| formula | system | functional | remark | result |
|---|---|---|---|---|
| perovskite modification of SrZrO₃ | epitaxial (001) film at -2% misfit strain, P21/m symmetry, a_pc ≤ b_pc, single-domain state at 0 K, strain held fixed | PBEsol | not checked against measurements | effective dielectric constant perpendicular to the film plane over a ±1 MV/cm field range 46.2; P(1 MV/cm) − P(0) along the film normal 4.00 μC/cm2; capacitive energy density at 1 MV/cm (E ⊥ film plane) 1.95 J/cm³ |
| amorphous mixed oxide of indium, gallium and zinc in the atomic proportions 1:3:2 | Zn atom (bonded to 4 O; to 5 O without the defect; 2.92 Å from the defect) at interstitial H (charge -1; as H on metal; nearest metals Ga at 1.6 Å, Ga at 2.4 Å, Zn at 2.4 Å, Ga at 2.8 Å and Zn at 2.9 Å) | HSE06 on r²SCAN geometries | such values missed their lab check; a learned potential made the glass; usually not the lowest form at this charge; includes a lasting rearrangement of the glass | ⁶⁷Zn NQCC (C_Q) 31.5 MHz |